When the reaction O-AlMe(OiPr)* + H2O + H2O → O-Al(OH)(OiPr)* + CH4 + H2O (co-reactant's ligand exchange; following O-H* + AlMe2(OiPr) → O-AlMe(OiPr)* + CH4; the grafted Al is bonded to one O and one OH of the surface) on α-cristobalite SiO2(101) terminated by 4.9 non-geminal single silanol groups per nm² (1.63 nm² simulation cell) is calculated with ωB97M-V//r2SCAN+rVV10 with a CCSD(T) cluster correction (remark: not checked against measurements), the co-adsorption energy of both molecules before reaction, negative if bound is -1.49 eV, the E_rxn (separated products vs. separated reactants) is -1.38 eV, the product-complex energy relative to the separated reactants (products adsorbed, not yet desorbed) is -2.09 eV and the total desorption energy of the two gaseous products is 0.71 eV.